First-principles data

Within r²SCAN+D3(BJ), GaAl2B2P5 in R3m is found to have a formation energy of -0.34 eV per atom.
CaIn2GeO6 in R-3 (R-3 order with 20% unlike pairs) was studied in r²SCAN-L (remark: doubtful: it includes the strain energy of another functional's geometry), where its formation energy equals -2.03 eV per atom.
Within PBEsol, Pb4Zn4S7Se in P3m1 is found to have a formation energy of -0.50 eV per atom.
Sc2AgCu2 in I4/mmm was studied in r²SCAN+rVV10, where its formation energy equals -0.24 eV per atom.
Nb3WCo8Al4 in Pm-3m was studied in PBEsol, where its formation energy equals -0.39 eV per atom.
Within PBEsol, cubic PbHfO3 in Pm-3m is found to have a formation energy of -2.63 eV per atom.
Within PBEsol, BaSrCaFeO6 in P4/nmm is found to have a formation energy of -2.23 eV per atom.
KHgCl3 in Pm-3m was studied in r2SCAN, where its formation energy equals -1.33 eV per atom. Experimentally, KHgCl3 (phase not stated) has a formation enthalpy of -671.1 kJ/mol.